With r2SCAN, we obtain for MgPdAs (space group I4/mmm) a cell volume per atom of 18.8 Å³ per atom.